Simulation summary

Crystal & Space group & Method & Result \\
\hline
HgSnSe & R3m & r2SCAN+rVV10 & V$_{zz}$(Hg) -3.90 ×10²¹ V/m²; EFG asymmetry parameter η at the Hg site 0.00; size of the Hg NMR quadrupolar coupling C$_Q$ 36.5 MHz; position of the highest-frequency peak in the mercury NQR spectrum 18.2 MHz \\
HgSb$_2$ & I4$_1$/amd & r2SCAN+rVV10 & V$_{zz}$(Hg) 11.3 ×10²¹ V/m²; EFG asymmetry parameter η at the Hg site 0.00; size of the Hg NMR quadrupolar coupling C$_Q$ 106 MHz; position of the highest-frequency peak in the mercury NQR spectrum 52.9 MHz \\
ScHfIr & Pnma & r²SCAN & V$_{zz}$(Ir) 23.6 ×10²¹ V/m²; EFG asymmetry parameter η at the Ir site 0.22; size of the Ir NMR quadrupolar coupling C$_Q$ 465 MHz; position of the highest-frequency peak in the iridium NQR spectrum 234 MHz \\
Zr$_2$Ta$_3$Ir & P6$_3$/mmc & r²SCAN & V$_{zz}$(Ir) -7.36 ×10²¹ V/m²; EFG asymmetry parameter η at the Ir site 0.00; size of the Ir NMR quadrupolar coupling C$_Q$ 145 MHz; position of the highest-frequency peak in the iridium NQR spectrum 72.6 MHz \\
IrGe$_2$ & C2/m & r²SCAN & V$_{zz}$(Ir) 13.2 ×10²¹ V/m²; EFG asymmetry parameter η at the Ir site 0.35; size of the Ir NMR quadrupolar coupling C$_Q$ 260 MHz; position of the highest-frequency peak in the iridium NQR spectrum 133 MHz \\
NiAuGa$_4$ & P4/mmm & r²SCAN & V$_{zz}$(Au) -13.5 ×10²¹ V/m²; EFG asymmetry parameter η at the Au site 0.00 \\
skutterudite iridium triantimonide & - & r²SCAN & V$_{zz}$(Ir) -3.64 ×10²¹ V/m²; EFG asymmetry parameter η at the Ir site 0.00; size of the Ir NMR quadrupolar coupling C$_Q$ 71.8 MHz; position of the highest-frequency peak in the iridium NQR spectrum 35.9 MHz \\
Ca$_2$PtAl$_3$ & R$\bar{3}$m & r²SCAN & V$_{zz}$(Pt) 0.84 ×10²¹ V/m²; EFG asymmetry parameter η at the Pt site 0.00 \\
double perovskite NaLa$_2$OsO$_6$ & - & r²SCAN & V$_{zz}$(Os) 2.53 ×10²¹ V/m²; EFG asymmetry parameter η at the Os site 0.52; size of the Os NMR quadrupolar coupling C$_Q$ 52.6 MHz; position of the highest-frequency peak in the osmium NQR spectrum 27.5 MHz \\
SrIrGe & P2$_1$3 & r²SCAN & V$_{zz}$(Ir) 20.5 ×10²¹ V/m²; EFG asymmetry parameter η at the Ir site 0.00 \\
Ta6MoIr & I4/mmm & r²SCAN & V$_{zz}$(Ir) 2.56 ×10²¹ V/m²; EFG asymmetry parameter η at the Ir site 0.00 \\
WNi$_8$Ir$_2$ & P$\bar{1}$ & r²SCAN & V$_{zz}$(W) -1.04 ×10²¹ V/m²; V$_{zz}$(Ir) 2.00 ×10²¹ V/m²; EFG asymmetry parameter η at the Ir site 0.83; size of the Ir NMR quadrupolar coupling C$_Q$ 39.4 MHz; position of the highest-frequency peak in the iridium NQR spectrum 21.8 MHz \\